DFT results

Q: What does PBEsol give for N substituting for P in GaP (P42/mnm) (1 in 16)?
A: The substitution energy is 0.56 eV.

Q: What does r2SCAN+D3(BJ)-ATM+SOC give for tungsten replacing molybdenum in TiMoAlN (titanium molybdenum aluminum nitride) (P63mc) (sublattice concentration 1/8)?
A: The substitution energy is 0.43 eV.

Q: What does HSE06 give for cadmium replacing tantalum (3-fold site) in hexagonal perovskite Ba5Ta4O15 (sublattice concentration 1/4)?
A: The substitution energy is 12.31 eV.

Q: What does vdW-DF-C09 give for lithium replacing magnesium in MgPd3O6 (magnesium palladium oxide) (Cmmm) (sublattice concentration 1/4) (remark: doubtful: it includes the strain energy of another functional's geometry)?
A: The substitution energy is 2.97 eV.

Task: estimate the r2SCAN result for O substituting for N (next to 6 Hf) in Hf3ZrN2 (P-3m1) (1 in 12).
Answer: substitution energy -1.44 eV

Task: estimate the r2SCAN result for Sc substituting for Bi in MgBi2O6 (P42/mnm) (1 in 8).
Answer: substitution energy -3.54 eV

Task: estimate the optB86b-vdW result for gallium replacing lead (site 2 of 3) in Pb4 Se1 Te3 (Pmmm) (sublattice concentration 1/16) (remark: doubtful: it includes the strain energy of another functional's geometry).
Answer: substitution energy 0.79 eV

Q: What does LDA give for chlorine replacing nitrogen (next to 3 Mo and 3 V) in V3Mo5N8 (vanadium molybdenum nitride) (P-3m1) (sublattice concentration 1/16) (remark: doubtful: it includes the strain energy of another functional's geometry)?
A: The substitution energy is 3.47 eV.

Q: What does PBEsol give for arsenic replacing nitrogen (site 2 of 4) in In2AlN3 (indium aluminum nitride) (R3) (sublattice concentration 1/24)?
A: The substitution energy is 2.71 eV.

Q: What does HSE06 give for tin replacing aluminum in MgAlB4 (magnesium aluminum boride) (P6/mmm) (sublattice concentration 1/4) (remark: doubtful: it includes the strain energy of another functional's geometry)?
A: The substitution energy is 3.78 eV.

Task: estimate the LDA result for tantalum replacing germanium (7-fold site) in Pt3Ge2 (platinum germanide) (Cmcm) (sublattice concentration 1/12) (remark: doubtful: it includes the strain energy of another functional's geometry).
Answer: substitution energy 0.72 eV

Q: What does N12 give for vanadium replacing niobium (site 1 of 3) in Nb3MoAl2C2 (niobium molybdenum aluminum carbide) (P3m1) (sublattice concentration 1/12)?
A: The substitution energy is 0.34 eV.

Q: What does LDA give for Sn substituting for Ge (4-fold site) in MnCo4Ge6 (I-42m) (1 in 18) (remark: doubtful: it includes the strain energy of another functional's geometry)?
A: The substitution energy is 0.81 eV.

Task: estimate the PET-MAD-S 1.6 (machine-learned potential) result for selenium replacing antimony in Al3 Ga1 N2 Sb2 (Cmm2) (sublattice concentration 1/8).
Answer: substitution energy -0.92 eV

Task: estimate the r2SCAN result for Sn substituting for Ge in Sr2Cu3Ga4Ge (P-4m2) (1 in 4).
Answer: substitution energy 0.05 eV

Q: What does r2SCAN give for Zn substituting for Al in AuCu2AlS4 (I-42m) (1 in 4)?
A: The substitution energy is 1.65 eV.

Q: What does SevenNet-0 (machine-learned potential) give for germanium replacing carbon (next to 6 Zr) in C2 Hf3 N4 Zr3 (P3m1) (sublattice concentration 1/6)?
A: The substitution energy is 2.85 eV.

Task: estimate the AM05 result for Mo substituting for Hf in HfNb2P (Cmcm) (1 in 6) (remark: doubtful: it includes the strain energy of another functional's geometry).
Answer: substitution energy 1.46 eV

Task: estimate the r2SCAN+D3(BJ)+SOC result for cadmium replacing aluminum in Nb5Al intermetallic (C2/m) (sublattice concentration 1/4).
Answer: substitution energy 1.20 eV

Q: What does r2SCAN+rVV10 give for germanium replacing tin in PbSnS2 (lead tin sulfide) (R3m) (sublattice concentration 1/7)?
A: The substitution energy is 0.53 eV.

Q: What does PET-OMAD-S (machine-learned potential) give for phosphorus replacing arsenic in Sc5Co2As (scandium cobalt arsenide) (Fmmm) (sublattice concentration 1/4)?
A: The substitution energy is -0.14 eV.

Q: What does MACE-MPA-0 (machine-learned potential) give for nitrogen replacing carbon in La5Pb3C (lanthanum lead carbide) (P63/mcm) (sublattice concentration 1/4)?
A: The substitution energy is -2.63 eV.

Task: estimate the SevenNet-0 (machine-learned potential) result for Ga substituting for Al in MnIr3Al2 (P-3m1) (1 in 12).
Answer: substitution energy 0.98 eV

Q: What does SevenNet-0 (machine-learned potential) give for fluorine replacing oxygen in Cd2 La2 O2 P1 Sb1 (P4mm) (sublattice concentration 1/8)?
A: The substitution energy is -0.49 eV.

Task: estimate the PBEsol result for nickel replacing silver in LaYAgZn intermetallic (F-43m) (sublattice concentration 1/8).
Answer: substitution energy 0.01 eV

Q: What does r2SCAN give for zinc replacing boron in B1 C4 Li1 N4 (P-43m) (sublattice concentration 1/4)?
A: The substitution energy is 4.77 eV.

Task: estimate the MACE-MPA-0 (machine-learned potential) result for chlorine replacing sulfur in Ge4 S1 Se3 (P21) (sublattice concentration 1/4) (remark: doubtful: it includes the strain energy of another functional's geometry).
Answer: substitution energy -0.15 eV

Q: What does r2SCAN give for gold replacing tin in 4H-SnS2 (sublattice concentration 1/18) (remark: doubtful: it includes the strain energy of another functional's geometry)?
A: The substitution energy is 2.27 eV.

Task: estimate the PBEsol result for Ge substituting for N (site 3 of 3) in Y2C3N6 (C2/m) (1 in 18).
Answer: substitution energy 5.70 eV

Task: estimate the r2SCAN result for bismuth replacing antimony in Hf6IrSb2 (hafnium iridium antimonide) (P31m) (sublattice concentration 1/6).
Answer: substitution energy 1.08 eV

Task: estimate the r2SCAN result for germanium replacing arsenic in Pd4Cu3As (palladium copper arsenide) (I4/mmm) (sublattice concentration 1/4).
Answer: substitution energy -0.62 eV

Task: estimate the WC result for indium replacing lead in CaPbF6 (calcium lead fluoride) (Fm-3m) (sublattice concentration 1/4) (remark: doubtful: it includes the strain energy of another functional's geometry).
Answer: substitution energy 0.30 eV